Calculated properties

Crystal; Symmetry; Theory; Mean atomic volume [Å³/atom]
Cu2HgGeS2Se2; Fmm2, orthorhombic; r2SCAN; 22